Crystal; Space group; Method; Result
FeCo2Pb; No. 225; TM; "mean density of states in a window of roughly ±0.2 eV centred on EF 0.726 states/eV per atom; Fermi-surface average of vF 2.836 10⁵ m/s; degree of spin polarisation around EF -54.82 %; largest local spin magnetic moment μ_spin 3.028 μB"
LaNiGe; No. 109; r²SCAN; mean density of states in a window of roughly ±0.2 eV centred on EF 0.716 states/eV per atom